{"formula": "isolated neutral Na–Ar atom pair", "case": "lowest electronic state found, positive if the Ar end is positive", "xc": "scalar-relativistic r²SCAN", "dipole moment μ at an interatomic distance of 0.9 Å [D]": 2.09, "dipole moment μ at an interatomic distance of 1 Å [D]": 2.03, "dipole moment μ at an interatomic distance of 1.1 Å [D]": 1.81, "dipole moment μ at an interatomic distance of 1.2 Å [D]": 1.78, "dipole moment μ at an interatomic distance of 1.3 Å [D]": 1.98, "dipole moment μ at an interatomic distance of 1.4 Å [D]": 2.24}
{"formula": "WC", "sg": "P-6m2", "case": "neutral W vacancy", "xc": "PBEsol on r²SCAN geometries", "remark": "not checked against measurements", "E_f (bulk W reference) [eV]": 6.75}